1. one Rh adatom on free-standing monolayer 1H-MoS2 with a 21.8° pentagon-heptagon tilt boundary containing Mo-Mo bonds, relaxed adsorption geometry: r2SCAN+rVV10 (remark: the spin state depends on the k-mesh) Hirshfeld moment of Rh 0.60 μB, net spin moment 3 μB
2. one Rh atom on free-standing graphene with a divacancy whose 4 rim atoms are replaced by O, where it lands: r2SCAN+rVV10 (remark: the spin state depends on the k-mesh) Hirshfeld moment of Rh 0.00 μB, net spin moment 0 μB